Simulation summary

## orthorhombic In$_{5}$P$_{2}$AsSb$_{2}$ (Imm2, no. 44)
SG4 results
remark: doubtful: it includes the strain energy of another functional's geometry
E$_{f}$: -0.07 eV atom⁻¹

## ZrAu3 (Pmmn), (100) surface, 9.6 Å film
DFT (r2SCAN) results
electron work function: 4.61 eV

## monoclinic TaNb$_{4}$Se$_{2}$S$_{2}$ (C2/m, no. 12)
PET-OMat-S (machine-learned potential) results
bulk elastic modulus: 124 GPa

## tetragonal PdNi$_{4}$Cu$_{4}$ (I4/mmm, no. 139), (100) face, 7.6 Å film
MS-B86bl results
DOS within ~0.2 eV of E$_{F}$: 0.676 states/eV per atom
spin polarisation near the Fermi level: -53.72 %
highest spin magnetic moment among all atomic sites: 0.820 μB

## monoclinic Mg$_{8}$Rh$_{2}$Au (C2/m, no. 12)
hybrid DFT (HSE06) results
remark: doubtful: it includes the strain energy of another functional's geometry
E$_{f}$: -0.42 eV atom⁻¹

## Ti$_{2}$ZrMoTe$_{8}$, 2D slab
DFT (PBEsol) results
electron work function: 4.80 eV

## orthorhombic MgFeAlO$_{4}$ (Imma, no. 74)
DFT (PBEsol) results
remark: not the ground state
average volume per atom: 9.9 Å^3/atom

## tetragonal NbWGeSi$_{3}$ (P4mm, no. 99), neutral W-on-Nb antisite defect (W$_\text{Nb}$), 24-atom cell, from the pure elements
DFT (PBEsol) results
formation enthalpy: 0.62 eV